Calculated properties

DFT-r2SCAN run on Be12AlB6 (C2/m) finished: spectral width of the transparent region above the lowest plasmon frequency = 0.89 eV, width of the hyperbolic energy window = 0.00 eV, CIELAB chroma C*_ab = 90, L* = 88, CIE a* = -9, color coordinate b* = 90
DFT-r2SCAN run on InBaO (#57) finished: net magnetic moment μ = 0.0 Bohr magnetons per atom
r²SCAN+rVV10 run on BPH4 (#38) finished: mean atomic volume = 10 A^3/atom
r²SCAN+rVV10 run on Pd4Mg4LiGeSb3 (#160) finished: minimum plasma frequency over polarization directions = 4.88 eV, principal plasma energy ratio ħω_p,mid/ħω_p,max = 0.99, solar-weighted absorptance of a planar surface = 37 %, light transmittance τ_v of a layer of thickness 10 nm under daylight illumination = 83 %, −ε′/ε″ (633 nm) = 1.36, power reflection coefficient at 633 nm = 56 %
Boltzmann equation in r²SCAN+U+rVV10 run on Mg2TiCl6 (P-31m), temperature: 300, grain: 20 finished: average frequency-normalised phonon broadening at 300 K from r2SCAN+U Boltzmann transport calculations = 1.75 %, κ_C/(κ_P + κ_C) at T = 300 K (r2SCAN+U phonon BTE) = 3.77 %
r²SCAN+rVV10 run on Ba10O9 (#123) finished: modulus of rigidity (G) = 33 GPa, tensile modulus = 86 GPa
r²SCAN+rVV10 run on BeZn2Se3(100) (#44) finished: specific surface energy = 0.6 J/m^2
DFT-HSE06 run on SnPtSe (#198) finished: calculated min. direct gap = 1.12 eV
r²SCAN, Reuss's bound at 300 K run on Er2O6S (#15) finished: r2SCAN Reuss-averaged bulk modulus at 300 K = 133.7 GPa
DFT-HSE06 run on V3Mg3BaTlO12 (#15) finished: largest eigenvalue of the HSE06 κ_l tensor at 300 K = 1.30 W/(m·K)
r²SCAN+U run on CrHfSbO6 (P42nm) finished: bulk modulus K = 219 GPa
r²SCAN+rVV10 run on NaLaCd2Te2S2 (R-3m) finished: net magnetic moment μ = 0.0 Bohr magnetons per atom
DFT-r2SCAN run on Zn5Hf (#216) finished: ρ = 9.05 g cm⁻³, decomposition energy (negative if stable) = 208 meV per atom, atomisation energy per atom = 2.27 eV/atom, DOS at E_F = 0.38 per eV per atom
DFT-r2SCAN run on YCo4Ga (Cmmm), (041) surface finished: vacuum work function = 3.9 eV
DFT-r2SCAN run on W4Ti3C7 (#166) finished: mean atomic volume = 10 A^3/atom
r²SCAN+U run on pyrochlore Lu2V2O7 (Fd-3m) finished: tensile modulus = 263 GPa